* dissociation of adsorbed CH₃CH(CH₃)OH into adsorbed CH₃CH(CH₃)O and H on Ru(0001) with 1.9 preadsorbed Cp ligands per nm², 1.59 nm² cell: RPBE//rev-vdW-DF2 (remark: the clean surface's cell may differ in width) coverage-induced shift of the transition-state energy from its clean-surface value, both relative to the gas phase 0.12 eV